Calculated properties

r²SCAN run on PdRhO2 delafossite, neutral oxygen vacancy, 28-atom cell, from the pure elements finished: formation enthalpy = 2.93 eV
HSE06 run on Ca3Cu2Ga9 [C2/m], neutral Ga vacancy (8-fold site), 28-atom cell, from the pure elements (remark: doubtful: it includes the strain energy of another functional's geometry) finished: formation enthalpy = 1.31 eV
r²SCAN+SOC run on Al2AgTi [I-4m2], neutral silver antisite on the aluminum site (site 1 of 2), 36-atom cell, from the pure elements finished: formation enthalpy = 1.09 eV
SevenNet-0 (machine-learned potential) run on Al7Ag2CaSr2 [C2/m], neutral aluminum vacancy (site 1 of 3), 36-atom cell, from the pure elements finished: formation enthalpy = 1.01 eV
rVV10 run on MoW2TaS8 [P1], neutral sulfur antisite on the tungsten site (site 1 of 2), 24-atom cell, from the pure elements finished: formation enthalpy = 4.30 eV
PBEsol run on InY2La [I-4m2], neutral lanthanum vacancy, 36-atom cell, from the pure elements finished: formation enthalpy = 1.60 eV
r²SCAN run on Sr3OsO6 [P-1], neutral O vacancy (site 2 of 3), 30-atom cell, from the pure elements finished: formation enthalpy = 2.82 eV
r²SCAN run on PdIr3Ca2Ge4 [P-4m2], neutral palladium antisite on the calcium site, 30-atom cell, from the pure elements finished: formation enthalpy = 2.45 eV
HSE06 run on W3NbSSe7 [Pm], neutral tungsten vacancy (site 1 of 3), 24-atom cell, from the pure elements (remark: doubtful: it includes the strain energy of another functional's geometry) finished: formation enthalpy = 3.80 eV
PET-OMAD-S (machine-learned potential) run on Ca3Pt3Cu [Cmcm], neutral Cu vacancy, 42-atom cell, from the pure elements finished: formation enthalpy = 0.98 eV
r²SCAN+D3(BJ) run on ZrHf2Se2Te4 [P3m1], neutral tellurium vacancy (site 2 of 4), 36-atom cell, from the pure elements finished: formation enthalpy = 3.58 eV
AM05 run on PbC2N2S2 [C2/c], neutral N-on-C antisite, 28-atom cell, from the pure elements (remark: doubtful: it includes the strain energy of another functional's geometry) finished: formation enthalpy = 1.29 eV
SCAN run on dinickel boride (Ni2B) [Fm-3m], neutral nickel antisite on the boron site, 24-atom cell, B-rich (remark: doubtful: it includes the strain energy of another functional's geometry) finished: formation enthalpy = 3.57 eV
r²SCAN run on Sn2AlZr5 [C2/c], neutral tin antisite on the zirconium site (15-fold site), 32-atom cell, from the pure elements finished: formation enthalpy = 1.04 eV
AM05 run on SnGeSTe [Pm], neutral germanium vacancy, 32-atom cell, from the pure elements (remark: doubtful: it includes the strain energy of another functional's geometry) finished: formation enthalpy = -0.71 eV
PET-OMat-S (machine-learned potential) run on AgScTe2 [P2/m], neutral scandium vacancy (site 1 of 2), 32-atom cell, from the pure elements finished: formation enthalpy = 3.64 eV